Computed values

Calculations on the neutral helium interstitial in 3C-SiC (F-43m) (Si-rich case, periodic cell with 54 atoms) with SevenNet-0 (machine-learned potential) yield a formation energy of 1.9 eV.
With LAK, we obtain for neutral tantalum on the aluminum site in monoclinic AlTaO4 (C2/m) (36-atom cell, μi = μi(pure element)) (remark: doubtful: it includes the strain energy of another functional's geometry) a formation energy of 3.6 eV.
Calculations on the neutral sulfur vacancy (next to 3 Mg and 1 Zn) in rhombohedral ordered Mg0.5Cd0.25Zn0.25S (R3m) (32-atom cell, μi = μi(pure element)) with MACE-MPA-0 (machine-learned potential) yield a formation energy of 4.1 eV.
With PBE+D3(BJ), we obtain for the neutral oxygen interstitial in hexagonal NbWS4 (P-6m2) (24-atom cell, μi = μi(pure element)) a formation energy of -0.3 eV.